Computed values

Calculations on an indium-for-cobalt substitution in cubic Mn₂CoAl in F4̄3m (1 in 8) with r2SCAN meta-GGA (remark: doubtful: the moment doesn't fit the electron count, so bands are partly filled on this k-mesh) yield a calculated ε(lowest unoccupied) − ε(highest occupied) of 0.000 eV.